First-principles data

Formula	Space group	Method	Sliding barrier ΔE_slide [meV/Å²]	Barrier height for layer gliding (at the higher-barrier gap where there are two) [meV/Å²]
Ga₂SbSe	P3̄m1	optB88-vdW	2.92	2.92
CuMnP₂S₆	C2	r2SCAN+rVV10	1.29	1.29
β-GaS	P63/mmc	rev-vdW-DF2	1.25	1.25
Ba₂LaN₂	R3̄m	r2SCAN+rVV10	0.07	0.07